Simulation summary

Task: estimate the TASK result for orthorhombic LaTeBr (space group Pmmn).
Answer: calculated E$_g$^dir − E$_g$ (TASK) 0.29 eV

Q: What does PBEsol give for Zr2Bi (space group I4/mmm)?
A: The net magnetic moment μ is 0.0 μB per atom.

Q: What does PBEsol give for orthorhombic La$_5$Ni$_2$Ir$_3$ (space group Immm)?
A: The net magnetic moment μ is 0.0 μB per atom.

Task: estimate the PBEsol against the same structure result for SrO2 (space group I4/mmm) (compare: structure).
Answer: relative energy ΔE$_{PBEsol}$ referenced to the lower-energy structure reported for the trial 25 meV/atom

Q: What does G0W0 from r2SCAN give for monoclinic Y$_2$BrF$_5$ (space group P2$_1$/c)?
A: The minimum direct G0W0 band gap (r2SCAN starting point) is 7.82 eV and the E$_g$,dir − E$_g$ (G0W0 on r2SCAN) is 0.00 eV.

In experiments on NbS2Cl2 (C2/m), the density is 3.45 g/cm³ (monoclinic, X-ray density).
Q: What does r2SCAN+rVV10 give for monoclinic NbS$_2$Cl$_2$ (space group C2/m)?
A: The mass per unit volume is 3.50 g/cc, the energy above the lowest-energy combination of other phases is -52 meV/atom and the E$_{coh}$ per atom is 4.39 eV/atom.

Q: What does r²SCAN give for rhombohedral Pb$_2$Zn(BO$_3$)$_2$ (space group R$\bar{3}$)?
A: The electron effective mass is 1.09 mₑ.

Q: What does r2SCAN+U give for orthorhombic LiCrVO$_4$ (space group Imma)?
A: The formation energy from the elements is -2.4 eV/atom.